DFT results

[r2SCAN] Ag2CdSnSe3S (space group Cm, no. 8): net magnetization = 0.00 μB/atom
[PBEsol] Hg2Sb2O7 (space group Fd-3m): net magnetization = 0.00 μB/atom
[r2SCAN] Tm2MoAl3 (space group R-3m) (remark: 4f moments left out; the magnetic order is undecided): net magnetization = 0.08 μB/atom
[r2SCAN] Ag2Zn(CO3)2 (space group R-3, no. 148): net magnetization = 0.00 μB/atom
[r2SCAN+U] SrBi16Ni7O48 (space group C2/m) (remark: the magnetic order is undecided): net magnetization = 0.03 μB/atom
[r2SCAN] AgCuInGaTe4 (space group I-4, no. 82): net magnetization = 0.00 μB/atom
[r2SCAN+rVV10] TiGe (space group P213, no. 198): net magnetization = 0.00 μB/atom
[HSEsol] rock-salt lead monotelluride: net magnetization = 0.00 μB/atom
[r2SCAN] KPrO2 (space group R-3m) (remark: 4f moments left out): net magnetization = 0.00 μB/atom
[r2SCAN+rVV10] CdZn4Se4S (space group I-4, no. 82): net magnetization = 0.00 μB/atom
[r2SCAN+U] double perovskite Sr2CrSbO6 (space group I4/m, no. 87): net magnetization = 0.00 μB/atom
[r2SCAN] CaAgF5 (space group P-1): net magnetization = 0.00 μB/atom